First-principles data

L11 CoPt in R-3m, -4.5% uniaxial strain along [0001] / DFT-PBEsol / mean transverse strain: 1.274 %
tetragonal PbTiO3 in P4mm, +0.75% uniaxial strain along [110] / DFT-PBE / mean transverse strain: -0.399 %